Calculated properties

We ran r2SCAN on the (110) facet of Be₂SiO₄ in I4̄2d and found that its ionization potential (IP) is 8.90 eV.
When the (110) facet of tetragonal CaCl₂ is calculated with r2SCAN, the ionization potential (IP) is 7.77 eV.
We ran r2SCAN+rVV10 on the (001) surface of Cs9MgAs8Cl7 in P-42m and found that its ionization potential (IP) is 3.69 eV.
We ran r2SCAN on the (100) facet of LiGaSiSe₄ in I222 and found that its ionization potential (IP) is 6.25 eV.
When the (01-12) surface of CaMnBeP2 in P-3m1 is calculated with r2SCAN, the ionization potential (IP) is 3.86 eV.
When the (11-20) surface of Al3SiBC4 in R3m is calculated with r2SCAN, the ionization potential (IP) is 4.72 eV.
We ran r2SCAN on the (100) facet of ScBO₃ in P2₁ and found that its ionization potential (IP) is 7.24 eV.
When the (112̄0) facet of BeCrN₂ in R3m (spin polarisation off) is calculated with r2SCAN, the ionization potential (IP) is 4.65 eV.
We ran r2SCAN+rVV10 on the (010) facet of CsFeSe₂ in C2/c and found that its ionization potential (IP) is 4.25 eV.
When the (10-10) surface of Sc2Be2C2S in P63/mmc is calculated with r2SCAN, the ionization potential (IP) is 4.19 eV.
When the (201) facet of NaAg(NO₃)F in P2₁2₁2₁ is calculated with r2SCAN, the ionization potential (IP) is 6.02 eV.
When the (001) facet of TiTaS₆ in P1̄ is calculated with r2SCAN, the ionization potential (IP) is 4.71 eV.